[HSE06] PtPd₂Au [C2/m], Ag-on-Au substitution, 1/9 substitution: density of states within about 0.4 eV of the Fermi level = 0.839 states/eV per atom
[PET-OMat-S (machine-learned potential)] Ag₆InSn [P6̄m2], Sb-on-Sn substitution, 1/6 substitution: substitution energy = 0.2 eV
[EAM (force field)] Pt₉Ag₅Au [Cm]: shear modulus (Hill average) = 51.16 GPa, Young's modulus (Hill average) = 141.1 GPa, highest zone-centre vibration of the computed cell = 191.0 cm⁻¹, energy of mixing from Pt3Au2 and Pt3Ag2 in the R-3m structure = -3.626 meV/atom, Poisson's ratio (Hill average) = 0.379, longitudinal speed of sound in a polycrystal = 3.830 km/s
[PBEsol] CsKS [Pnma]: hole mass (harmonic mean over directions) = 1.550 m_e, median energy of the optical transitions = 5.693 eV
[PBEsol] Ba₂SrAg [R3m], neutral H in an interstitial position, 28-site supercell, all Δμ = 0 relative to the elemental phases: formation energy = -0.9 eV
[HSE06] Mg₁₂RhIn₃ [P4/mmm], Pb-on-In substitution (site 2 of 2), 1/6 substitution: substitution energy = 0.0 eV
[rVV10] Zr₂SeTe₃ [P3̄m1], sheet, layer count 3: density of states within about 0.2 eV of the Fermi level = 0.213 states/eV per atom
[GAM] Ru₂In₃Pb [Fmmm] (remark: doubtful: the cell and its end members may not have kept one structure): energy of mixing from RuIn2 and RuPb2 in the P4/mmm structure = 23.45 meV/atom
[PBEsol] RhCo₃N [Pm3̄m], O-on-N substitution, 1/8 substitution: substitution energy = -0.7 eV
[GAM] (101̄0)-oriented Mg₃Rh₂NiIn₃ surface [P6̄2m], 6.5-Å-thick slab (remark: doubtful: it includes the strain energy of another functional's geometry): surface energy = 1.3 J/m2
[PBEsol] PtGe2 [Pnnm]: formation energy = -0.4 eV/atom
[HISS] NH4At [P-43m], (110) surface, 15.4 Å film: ionization potential = 5.7 eV
[LDA] MgIr2O6 [P42/mnm], (001) surface, 18.5 Å film (remark: doubtful: it includes the strain energy of another functional's geometry): surface energy = 3.0 J/m2
[r²SCAN] UOSe [P4/nmm], (100) surface, 3.8 Å film: largest spin moment on one atom = 2.067 μB
[LDA] Sc₄CSb₂ [I4/mmm], neutral H in an interstitial position, 35-site supercell, all Δμ = 0 relative to the elemental phases (remark: doubtful: it includes the strain energy of another functional's geometry): formation energy = 0.0 eV
[r²SCAN+SOC] (101)-oriented Mg₂Au₃Bi surface [P4/mmm], 12.7-Å-thick slab: density of states within about 0.2 eV of the Fermi level = 0.417 states/eV per atom